Simulation summary

According to r²SCAN+rVV10, rhombohedral Pb8Se3STe4 (#166) (remark: doubtful: it includes the strain energy of another functional's geometry) has a mixing energy relative to Pb2SeTe and Pb2STe in the R-3m structure of 1.942 meV/atom.